First-principles data

## O vacancy near the interface between monoclinic HfO₂(001) and amorphous SiO₂, HfO₂ on top, 6.0 Å into the amorphous SiO2 from interface 1, total charge 0, reaction: Si-Si + HF → Si-F + H-Si
HISS results
remark: one path at one site in one model; not checked against measurements
energy of the initial state relative to the neutral site alone and HF in the gas: -0.15 eV
energy of the transition state relative to the neutral site alone and HF in the gas: 1.85 eV
energy of the final state relative to the neutral site alone and HF in the gas: -1.25 eV

## wurtzite ZnO in P63mc, Rh on Zn's site, charge 0, spin 3/2, about C3v symmetry, nucleus: Zn with 4 O at 1.96 to 1.98 Å, 3.24 Å from the atom with the most spin, mean of 3 alike
DD-PBE0 on HSE06 geometries results
remark: the isotropic part lacks core polarization
isotropic ⁶⁷Zn hyperfine coupling a: -0.99 MHz
axial ⁶⁷Zn hyperfine coupling b (A∥ = a + 2b): -0.13 MHz

## α-cristobalite SiO2(101) with 4.9 single silanols per nm², band of the Si-O stretch of O bonded to Ga and Si (one mode per cell) at the reacting site after the step O-SiMe3* + GaMe3 → O-GaMe2* + SiMe4 (earlier: SiMe3(NMe2) binds at O-H and loses NMe2 as HNMe2), 1.6 nm² cell
rev-vdW-DF2 results
remark: the product may have lower forms
mean length of the stretching bonds: 1.612 Å

## H out-diffusion at the Si/Ti-terminated C54-TiSi₂(131) surface, axes a < b < c, the most weakly bound atom of an adsorbed layer of 9.5 H atoms/nm² (7 per cell), with the others left on the surface, from its most stable site 2.15 to 4.3 Å deep to that up to 2.15 Å deep, no tunneling
BEEF-vdW + harmonic transition-state theory on rescaled rev-vdW-DF2 geometries and vibrations results
remark: not checked against measurements
log10 of the rate constant in s⁻¹ (200 °C): 8.0
log10 of the rate constant in s⁻¹ (300 °C): 8.9
log10 of the rate constant in s⁻¹ (400 °C): 9.5